Ga2Al3Sb4P (Cm) by MACE-MPA-0 (machine-learned potential) -> longitudinal acoustic velocity (polycrystalline average) 4.548 km s⁻¹, vt (polycrystal) 2.494 km s⁻¹, Debye temperature ΘD from the average sound velocity 273.3 K
MgAg2Cu, (100) film, about 10 Å thick ({110} on the underlying tetragonal axes), with Pd for the outermost Ag by DFT-PBEsol (remark: doubtful) -> near-Fermi-level density of states (DOS, window half-width ≈ 0.2 eV) 0.305 states/eV per atom
Pd4AlGaS6 (P1) by PET-MAD-S 1.6 (machine-learned potential) -> vt (polycrystal) 2.384 km s⁻¹, Debye temperature ΘD from the average sound velocity 297.9 K
RbLiH2Br2Cl2 (C2) by PBEsol+D3 -> mh* (harmonic average over directions) 1.380 m0, modulus of rigidity (Hill average) 5.51 GPa, Hill-averaged Young's modulus 14.75 GPa, frequency of the highest optical mode at Γ in the computed cell 1283 cm-1, enthalpy of mixing ΔH_mix from the I222 end members RbLiH₂Cl₄ and RbLiH₂Br₄ 1.510 meV per atom, polycrystalline Poisson's ratio ν (Hill average) 0.338
LaRh₄Sn₆ (I4̄2m, #121), (001) surface, t_film = 14.4 Å by rVV10 -> near-Fermi-level density of states (DOS, window half-width ≈ 0.2 eV) 0.564 states/eV per atom
TaW₃S₇Se (Pm, #6) by r2SCAN+D3(BJ)-ATM -> near-Fermi-level density of states (DOS, window half-width ≈ 0.4 eV) 0.243 states/eV per atom
TaIrSi (Pnma), Zr substituting for Ta, 1 in 8 by DFT (LDA) (remark: doubtful: it includes the strain energy of another functional's geometry) -> substitutional energy -0.97 eV
CuAu₃Ag₂In₄Sn₂ (Fmm2, #42) by DFT-PBEsol -> near-Fermi-level density of states (DOS, window half-width ≈ 0.4 eV) 0.349 states/eV per atom, enthalpy of mixing ΔH_mix from the P4̄m2 end members Au₂AgIn₂Sn and Cu₂AgIn₂Sn 0.174 meV per atom
Au₅Cu (Amm2, #38), (010) surface, t_film = 8.5 Å by DFT-r2SCAN -> E_vac − EF 5.00 eV
Al₂SiO₅ (Pnnm, #58), Bi substitutional on Si, substitution level 1/4 by DFT-PBEsol (remark: doubtful) -> total spin magnetic moment of the cell 0.500 Bohr magnetons, highest spin magnetic moment among all atomic sites 0.104 Bohr magnetons
LaIrSbO6 (P312), (11-20) surface, 5.3 Å film by DFT-r2SCAN -> highest spin magnetic moment among all atomic sites 0.415 Bohr magnetons
PtAg₂, (101̄1) thin film, ≈11-Å-thick layer, film plane {511} in the underlying cubic frame by DFT-r2SCAN -> theoretical bandgap 0.00 eV
Li₄HgP₂ (R3̄m, #166), Mg substitutional on Li (6-fold site), substitution level 1/16 by DFT-r2SCAN -> a 4.322 angstrom, c 24.42 angstrom, avg. dopant–NN distance (6 neighbors) 2.705 angstrom, per-atom volume change ΔV/V0 -0.602 %
ordered Ge₀.₃Si₀.₇ (I4̄m2, #119), neutral Si monovacancy (site 4 of 4), 50-atom simulation cell by HLE16 -> theoretical maximum bandgap in the neighbourhood of the Fermi energy 0.483 eV, theoretical HOMO-LUMO gap 0.041 eV; vs expt.: Ge0.3Si0.7 (alloy, amorphous): optical gap 1.5 eV (film, hydrogenated amorphous alloy)
BiAlO₃ (Pnma, #62), (100) surface, t_film = 10.8 Å by DFT-HSE06 -> electron affinity χ 2.68 eV
Au₂Sn₂Sb (Cmc2₁, #36), (010) surface, t_film = 6.3 Å by DFT-r2SCAN -> surface formation energy 0.52 J/m^2